Simulation summary

crystal  symmetry  functional  ΔE$_{f}$ [eV per atom]
Sr$_{2}$CuIrO$_{6}$  I4/m  r2SCAN+U  -1.9
La2MgSiO6  R-3  r²SCAN  -3.4
CsCd$_{4}$P$_{3}$  P4/mmm  r2SCAN+rVV10  -0.3
Sr$_{3}$Ag$_{3}$Au  C2/m  r²SCAN  -0.4
CaHfRh  P4/nmm  r²SCAN  -0.5
TiFe2Al5  I4/mmm  r²SCAN  -0.3
Ni$_{3}$CuGe$_{2}$  Imma  r²SCAN  -0.1
Mn4Pd7Au  P-1  r²SCAN  -0.4
RuRh$_{3}$Pt$_{12}$  P4/mmm  r²SCAN  0.0
Hf2ZnGa  Amm2  r²SCAN  -0.4
AgPtAuO$_{4}$  Imma  r²SCAN  -0.3
TlCuPuBr$_{5}$  C2/c  r2SCAN+U  -1.3